DFT results

An In-on-Hf substitution next to F at an interstitial site in monoclinic HfO2 (space group P21/c) was studied in DFT (r2SCAN) (remark: In_Hf–F_i(0) can rearrange into a lower defect; the host may rearrange around In_Hf–F_i(0); In_Hf–F_i can rearrange into a lower defect), where its metastable transition level above valence band (0/-1) equals 0.96 eV.